DFT results

DFT-HSE06 run on zinc-blende gallium(III) arsenide (#216), defect pair of substitutional tellurium on the arsenic site and an arsenic-on-gallium antisite defect (Te_As–As_Ga), charge 0, spin 1/2, about C3v symmetry, nucleus: Ga with 4 As at 2.45 to 2.46 Å, 8.11 Å from the atom with the most spin, mean of 6 alike (remark: the isotropic part lacks core polarization) finished: principal value of A(⁶⁹Ga) closest to zero = 50.2 MHz, intermediate-magnitude principal value of the ⁶⁹Ga hyperfine tensor = 50.4 MHz, largest-magnitude principal value of the ⁶⁹Ga hyperfine tensor = 53.4 MHz
DFT-HSE06 run on wurtzite gallium(III) nitride, substitutional ruthenium on the gallium site (Ru_Ga), charge 0, spin 1/2, about Cs symmetry, nucleus: Ga with 4 N at 1.91 to 1.95 Å, 3.25 Å from the atom with the most spin, mean of 2 alike (remark: the isotropic part lacks core polarization) finished: principal value of A(⁶⁹Ga) closest to zero = 18.3 MHz, intermediate-magnitude principal value of the ⁶⁹Ga hyperfine tensor = 20.1 MHz, largest-magnitude principal value of the ⁶⁹Ga hyperfine tensor = 27.9 MHz
DFT-HSE06 run on β-gallia (#12), defect pair of a gallium-site vacancy and substitutional beryllium on the gallium site (V_Ga–Be_Ga), charge -1, spin 1/2, on the Ga site with 4 O at a mean 1.84 Å and the Ga site with 6 O at a mean 2.00 Å, about C1 symmetry, nucleus: Ga with 4 O at 1.80 to 1.97 Å, 2.78 Å from the atom with the most spin (remark: this charge is never the stable one; the ground state is unsure; the isotropic part lacks core polarization) finished: principal value of A(⁶⁹Ga) closest to zero = -39.2 MHz, intermediate-magnitude principal value of the ⁶⁹Ga hyperfine tensor = -42.9 MHz, largest-magnitude principal value of the ⁶⁹Ga hyperfine tensor = -46.1 MHz